t-phase ZrO₂ (P42/nmc) doped with 6.25% V (cation-site basis) and 3.12% N (anion-site basis), stress-free, one quasi-random Zr30V2O62N2 cell by DFT-HSE06 (remark: not checked against measurements) -> smallest pseudocubic lattice constant 5.068 Å, middle pseudocubic lattice parameter 5.071 Å, longest pseudocubic lattice parameter 5.221 Å
amorphous In-Ga-Zn-O (In:Ga:Zn = 3:1:1), O atom (bonded to 1 In and 2 Zn; 3.22 Å from the defect) at interstitial H (charge -1; as H on metal; nearest metals In at 1.9 Å, In at 1.9 Å, Ga at 3.2 Å, Ga at 3.3 Å and Ga at 3.3 Å) by DFT-r2SCAN (remark: not checked against measurements; a learned potential made the glass; usually not the lowest form at this charge; without the cell's charged background, about 0.2 eV higher per unit of positive charge; with the core hole its sign may differ) -> ΔE_B(O 1s, initial state) with respect to the pristine-film O average -0.75 eV, O 1s BE shift (initial state only, same atom, defective minus pristine) -0.14 eV
α-SnO [P4/nmm], F on O's site next to interstitial H, charge +2 by DFT-r2SCAN -> Bader atomic charge at a single O site (distance to defect centre: 3.3 Å) -1.30 e, Bader atomic charge at a single O site (distance to defect centre: 3.4 Å) -1.31 e, Sn Bader charge averaged over 2 atoms located 3.5 Å from the center of the defect 1.34 e, Bader atomic charge at a single O site (distance to defect centre: 3.6 Å) -1.31 e, Bader atomic charge at a single Sn site (distance to defect centre: 3.6 Å) 1.32 e, Bader atomic charge at a single Sn site (distance to defect centre: 3.8 Å) 1.32 e
reaction Ti(CH3)2Cp2* → Ti(cyclo[CCHCHCHCH])(CH3)2(Cp)* + H* on Si/Ti-terminated C54-TiSi2(131) (axes a < b < c) by harmonic transition-state theory on RPBE//rev-vdW-DF2 -> base-10 logarithm of the forward reaction rate constant in s⁻¹ at 200 °C 2.8, base-10 logarithm of the forward reaction rate constant in s⁻¹ at 300 °C 4.5, base-10 logarithm of the forward reaction rate constant in s⁻¹ at 400 °C 5.8, log10 of the reactive sticking probability at 300 °C -9.9
pristine Cu(110), ordered monolayer of the amine C4H11N (R-NH2 → RNH2*, R = butyl), 3.72 molecules per nm², 1 per cell by optB88-vdW on rev-vdW-DF2 geometries (remark: not checked against measurements; noisy by about 0.05 eV) -> work function of the unfunctionalized surface 4.75 eV
wurtzite gallium nitride, complex of substitutional Mn on the Ga site and H in an interstitial position (Mn_Ga–Hᵢ), charge +1, spin 2, about Cs symmetry, nucleus: Ga with 4 N at 1.93 to 1.95 Å, 3.32 Å from the atom with the most spin, mean of 2 alike by DFT-HSE06 -> nuclear quadrupole coupling constant (NQCC) of gallium-69 -5.58 MHz, quadrupole asymmetry parameter 0.89, ∫(ρ↑ − ρ↓) dV over the atom's Voronoi cell 0.011 electrons, integrated s spin density inside the atomic PAW sphere 0.004 electrons, p-projected spin magnetization within the atom's PAW sphere 0.006 electrons, d-projected spin magnetization within the atom's PAW sphere 0.002 electrons
gaseous CoH2, name: cobalt dihydride by binary-encounter-Bethe (BEB) theory on G0W0 levels//ωB97X-D3(BJ) (remark: not checked against measurements) -> total electron ionization cross section at 12 eV 0.359 Å², total electron ionization cross section at 15 eV 1.14 Å², total electron ionization cross section at 20 eV 2.31 Å², total electron ionization cross section at 30 eV 3.67 Å², total electron ionization cross section at 50 eV 4.61 Å², total electron ionization cross section at 70 eV 4.77 Å²
amorphous indium-zinc oxide (5:1 In:Zn), In atom (bonded to 5 O; 2.43 Å from the defect) at an O vacancy with one H 3.7 Å away (charge -1; as H on metal; the missing O was bonded to 3 In; the metals nearest to the vacant site are In at 1.9 Å, In at 2.0 Å, In at 2.4 Å, In at 2.7 Å and Zn at 4.0 Å) by HSE06 on r2SCAN geometries (remark: such values missed their lab check, which had only other elements; a learned potential made the glass; the structure isn't a minimum in HSE06; it may ionize in a larger cell; metals trap two of the electrons, and in HSE06 such forms are almost never as stable as charge +1) -> ¹¹⁵In quadrupolar coupling constant C_Q 272 MHz
HCHO(ads) on NiAl(100) with Al termination by detailed balance with unit sticking on optB88-vdW//rev-vdW-DF2 (remark: the same calculation in rev-vdW-DF2 missed its lab check on binding energies) -> log10 of the rate constant for desorption in s⁻¹ at 200 °C -11.8, log10 of the rate constant for desorption in s⁻¹ at 300 °C -6.7, log10 of the rate constant for desorption in s⁻¹ at 400 °C -3.2
gaseous Ni(CH3CH(CH3)O)Cp by ωB97X-D3(BJ) -> μ_tot 1.35 D
amorphous phase of GeSe, reaction Ge-Se + NH3 → Ge-NH2 + H-Se of one molecule with one Ge-Se bond, at one 2.5 Å bond picked for a low transition state, with the attacked Ge bonded to 2 Se, and the leaving Se to 2 Ge at an angle of 93° to the bond, with the molecule beside it, before it reacts by r2SCAN+rVV10 (remark: a learned potential made the glass) -> QTAIM charge of the attacked Ge center 0.79 e, net atomic charge of the leaving Se from Bader analysis -0.62 e, AIM charge on the nitrogen atom from the reactant molecule -1.29 e, net Bader charge on the transferring H 0.45 e
titanium diboride [P6/mmm], vacancy-mediated migration of In, on Ti's site, paired with a vacancy of Ti by PBEsol on r2SCAN geometries (remark: not checked against measurements; may not be converged with the cell's size) -> solute–vacancy binding energy (positive = attractive) 0.23 eV
theta-alumina, complex of substitutional Mg on the Al site and substitutional Si on the Al site (MgAl–SiAl), charge -1, spin 1/2, on the Al site with 4 O at a mean 1.77 Å and the Al site with 6 O at a mean 1.93 Å, about C1 symmetry, nucleus: Si with 4 O at 1.68 to 1.77 Å, part of the defect and with the most spin by PBEsol on HSE06 geometries (remark: this charge is never the stable one; the isotropic part lacks core polarization) -> ²⁹Si isotropic hf coupling (A_xx + A_yy + A_zz)/3 -630 MHz, ²⁹Si anisotropic HFCC A_aniso (A∥ = A_iso + 2A_aniso) -30.6 MHz
amorphous In-Ga-Zn-O (In:Ga:Zn = 5:1:3), O atom (bonded to 3 In and 1 Zn; 4.00 Å from the defect) at an O vacancy holding one H (charge -1; as H on metal; the missing O was bonded to 4 In; nearest metals In at 1.8 Å, In at 1.9 Å, In at 2.1 Å, In at 2.8 Å and Ga at 3.7 Å) by DFT-r2SCAN (remark: not checked against measurements; a learned potential made the glass; it may ionize in a larger cell; metals trap two of the electrons, and in HSE06 such forms are almost never as stable as charge +1; without the cell's charged background, about 0.2 eV higher per unit of positive charge; with the core hole its sign may differ) -> ΔE_B(O 1s, initial state) with respect to the pristine-film O average -0.07 eV, O 1s BE shift (initial state only, same atom, defective minus pristine) -0.09 eV
CH₂CHCH(CH₂)O* → CH₂CCH(CH₂)O* + H* on Ir(100) by rev-vdW-DF2 (remark: not checked against measurements) -> reaction energy with each species adsorbed separately -0.09 eV
the aqueous conversion of [V(C4H4O6)(H2O)4]⁺ (octahedral, triplet, ligand bound by 1 alcohol O and 1 carboxyl O, protonated at alcohol O and carboxyl O) to [V(C4H4O6)(H2O)3]⁺ (octahedral, triplet, ligand bound by 1 alcohol OH and 2 carboxyl O, protonated at alcohol O and coordinated alcohol O), balanced by liquid water; ligand, in any protonation state: L-tartrate by r2SCAN-D4/SMD//B3LYP-D4 with no outer waters (remark: not checked against measurements) -> ΔG°(25 °C) 18.9 kJ mol⁻¹
gas-phase dissociative ionization e⁻ + Y(NH2)(NMe2)2 → Y(NH2)(NMe2)⁺ + NMe2 + 2 e⁻ by PBE0-D3(BJ)//ωB97X-D3(BJ) (remark: not checked against measurements) -> thermodynamic energy threshold E_thr at 0 K 8.71 eV
beta-gallium oxide [C2/m], complex of substitutional Be on the Ga site and substitutional C on the O site (BeGa–CO), in its lowest form at each charge by DD-r2SCAN (remark: not checked against measurements) -> minimum principal component of the elastic dipole tensor, charge state +1, Fermi level at the valence band maximum (positive for expansion) -0.4 eV, intermediate principal component of the defect elastic dipole in charge state +1, Fermi energy at the valence-band maximum, positive for a defect that expands the host 3.9 eV, most positive principal value of the elastic dipole tensor for charge state +1, Fermi level pinned at the VBM (positive for an expansive defect) 10.6 eV
Si-rich a-SiN:H with 13 at.% H (Si₅₂N₅₆H₁₆ model), reaction Si-Si + NH3 → Si-NH2 + H-Si of one molecule with one Si-Si bond, at one 2.6 Å bond picked for a low transition state, with the attacked Si bonded to 2 N and 2 Si, and the leaving Si to 1 N and 3 Si at angles of 109°, 112° and 126° to the bond, at the transition state by r2SCAN+rVV10 (remark: the glass is a bond-switching model; a higher saddle may lie on the way) -> QTAIM charge of the attacked Si center 2.17 e, net atomic charge of the leaving Si from Bader analysis 1.11 e, AIM charge on the nitrogen atom from the reactant molecule -1.49 e, net Bader charge on the transferring H 0.16 e
reaction Rh(hfac)(CO)2(g) + 5/3 O3(g) → Rh(s) + 5/2 CF2O(g) + 2 CO2(g) + 5/2 CO(g) + HF(g), hfac: hexafluoroacetylacetonate by optB88-vdW//rev-vdW-DF2 (remark: this method missed its lab check, putting depositions too far uphill) -> ΔE_el for the reaction -10.75 eV, ΔG at 200 °C with each gas at 1 bar -14.87 eV, ΔG at 300 °C with each gas at 1 bar -15.68 eV, ΔG at 400 °C with each gas at 1 bar -16.48 eV
distorted cubic TaN(100) without adsorbates, Zr atom (bonded to 3 N and 5 C, and to N of the surface) of intact adsorbed ZrCp(NMe2)3, coverage 0.65 per nm² by RPBE ΔSCF on r2SCAN+rVV10 geometries (remark: its lab check passed, but had no case like this; the thin slab distorts; the surface is metastable, as it has a lower form; the slab is probably too thin, so it may be 0.4 eV off; its calibration, in a metal, may not carry over; less sure for a transition metal in a compound) -> E_B(Zr 3d5/2) (E_F = 0, calibrated to one experimental line) 180.44 eV
Al_Si near the interface of the SiO₂-capped polar faces of Al₀.₂₅Ga₀.₇₅N, 5.9 Å into the amorphous SiO2 from interface 1, the metal face, (0001), of Al0.25Ga0.75N against SiO2, at a site bonded to 4 O by DFT-HSE06 (remark: one site in one model) -> M_tot (spin) for charge state 0 1 μB, Al–O bond length, the shortest bond of the Al atom, in charge state 0 1.691 Å, IAO charge on the aluminum atom (q = 0) 1.43 e, Hirshfeld spin on the main spin-bearing atom, O, q = 0 0.61 μB
Si₂N₂O on (001)-oriented Si, O atom (bonded to 2 Si at 1.58 to 1.61 Å with an angle of 147°; 3.0 Å from the defect's centre; 2.6 Å into the amorphous Si2N2O from the interface) at a Si dangling bond (backed by two N and one O) with added F (charge 0; 3.2 Å into the amorphous Si2N2O from the interface) in a stack by r2SCAN ΔSCF on HSE06 geometries (remark: atoms' shifts narrowly missed their lab check; one small model of the interface) -> ΔBE(O 1s) vs. the interior mean of defect-free amorphous Si₂N₂O -0.15 eV
wurtzite AlN [P63mc], Ga on Al's site next to a vacancy of N, net spin 1 μB at charge 0 and 0 μB at charge -1, in a metastable form at charge 0 by DD-r2SCAN (remark: a lower electronic state was found; such values missed their lab check) -> vertical transition energy for radiative electron capture, initial charge state 0 0.72 eV, vertical optical ionization energy, electron to the conduction band, initial charge state -1 2.37 eV, E_em^vert (h⁺ capture, initial q = -1) 4.28 eV, vertical optical transition energy for hole ionization at q = 0 5.93 eV
SiF₃-NHSiH₃ + H₃O⁺ acid hydrolysis reaction in water (Si–N cleavage, silicon nitride cluster model), 4 further explicit waters, etchant at 1 mol/L, associative path by ωB97M-V/SMD//B3LYP-D4 (remark: this method missed its lab check; no saddle was found, so a constrained structure stands in for it; probably too high, as the hydronium must stay beside the bond) -> G(TS3, Si-N breaking) − ΣG(isolated reactants) at 25 °C 8.2 kJ mol⁻¹
In interstitial in a-Ta₇₅Si₂₅, relaxed from the largest voids, mean over sites by PBEsol on r2SCAN geometries (remark: the same calculation in r2SCAN missed its lab check; a learned potential made the glass; some hops don't start from their lowest state; single hops understate the barrier to diffusion) -> lowest single-hop migration barrier 1.18 eV, solution energy at the saddle point of the lowest-barrier hop, relative to bulk In 3.63 eV
2H-MoTe₂ (P63/mmc) with 12.5% of the Mo atoms replaced by Re (1.6×10²¹ cm⁻³), bulk layered crystal, periodic array of neutral dopants, at the undoped r2SCAN+rVV10 lattice, site symmetry mm2, no spin-orbit coupling by LAK on r2SCAN+rVV10 geometries (remark: not checked against measurements; another form is close in energy, and other methods may prefer it) -> theoretical average majority-spin in-gap impurity band energy relative to the VBM 0.43 eV, theoretical offset from the valence band maximum to the bottom of the majority-spin in-gap dopant band 0.18 eV, theoretical upper edge of the majority-spin impurity band in the gap, measured from the valence band maximum 0.53 eV, proportion of majority-spin in-gap impurity band states occupied by electrons 100 %, projection of the spin-up (majority) in-gap impurity band onto the Re atom 25 %, proportion of the impurity-induced majority-spin gap states on the rhenium atom's nearest neighbours 14 %
metal-ferroelectric-metal stack of (111)-oriented Pca2_1 Hf₀.₅Zr₀.₅O₂ and Ir(111) electrodes at zero bias, 6 cation planes thick, ordered alloy, fcc Ir strained to fit the film, abrupt single-domain model, polarization counted from cubic fluorite, polarized from bottom to top, with one O vacancy just above cation plane 1 from the bottom (by its place in the cubic fluorite), on a site that is threefold in the bulk, one per 45 Å², neutral cell by LDA on r2SCAN+rVV10 geometries (remark: not checked against measurements; includes a local reversal of the film's polarization) -> defect formation energy of the vacancy (chemical potential from O₂ at 0 K, no correction applied) 4.51 eV
amorphous In-Ga-Zn-O (In:Ga:Zn = 3:2:1), defect-free by HSE06 ΔSCF on r2SCAN geometries (remark: such values missed their lab check; a learned potential made the glass) -> ΔΔE_B(O 1s − In 3d), atom-averaged, relative to crystalline In₂O₃, highest of 8 quenched samples 0.17 eV, 1σ scatter of the shift in mean BE(O 1s) − mean BE(In 3d) over 8 quenched structures 0.07 eV, shift of the mean BE(O 1s) − BE(Zn 2p) versus crystalline ZnO, averaged over 8 quenched samples -0.30 eV, lowest shift among 8 quenched samples in the mean O 1s minus Zn 2p binding-energy difference, referenced to crystalline ZnO -0.38 eV, ΔΔE_B(O 1s − Zn 2p), atom-averaged, relative to crystalline ZnO, highest of 8 quenched samples -0.21 eV, 1σ scatter of the shift in mean BE(O 1s) − mean BE(Zn 2p) over 8 quenched structures 0.06 eV
AlH3(N(CH3)3) adsorbed on Al-terminated Al3Ta(110) precovered with 8.6 CH3O per nm², 1.4 nm² cell by r2SCAN+rVV10//rev-vdW-DF2 (remark: the same calculation in rev-vdW-DF2 missed its lab check on clean surfaces; an adsorbed state may be short-lived; it may split as it lands; the layer has a lower arrangement that the search missed; it binds differently on the clean surface) -> ΔE_ads relative to the clean surface (positive = weaker adsorption) 1.47 eV
wet-etch cleavage of the Si-C bond of SiF₃-CH₂NH₂ by HF₂⁻ in water (cluster stand-in for an as-deposited or plasma-exposed low-k film), 3 further explicit waters, etchant at 1 mol/L, associative path by ωB97M-V/SMD//B3LYP-D4 (remark: this method missed its lab check; no saddle was found, so a constrained structure stands in for it) -> relative Gibbs energy of TS1 (Si-F formation, 25 °C, separated reactants taken as zero) 12.4 kJ mol⁻¹
O vacancy near the SiO₂/4H-SiC interface on the polar basal-plane faces, 3.1 Å into the amorphous SiO2 from interface 1, the Si face, (0001), of 4H-SiC against SiO2, total charge 0, reaction: Si-Si + a free H atom → Si• + H-Si, or a bridge of H by RPBE (remark: one path at one site in one model; not checked against measurements) -> E_TS relative to the isolated neutral site and a free H atom 0.92 eV, FS energy w.r.t. neutral site + H atom at infinite separation -0.80 eV